Computed values

At the r2SCAN level, chalcopyrite ZnSiAs2 (space group I-42d) (temperature: 150) shows a lattice thermal conductivity in its best direction at 150 K by the Boltzmann equation in r2SCAN of 52.06 W/(m K), a mean lattice thermal conductivity with one isotope of each element at 150 K by the Boltzmann equation in r2SCAN of 55.73 W/(m K), a share of the heat-carrying phonons' scattering that is by four-phonon collisions at 150 K by the Boltzmann equation in r2SCAN of 4.2 %, a free path beyond which half of the heat is carried at 150 K by the Boltzmann equation in r2SCAN of 661.2 nm, a lattice thermal conductivity along a at 150 K by the Boltzmann equation in r2SCAN of 52.06 W/(m K) and a lattice thermal conductivity along b at 150 K by the Boltzmann equation in r2SCAN of 52.06 W/(m K).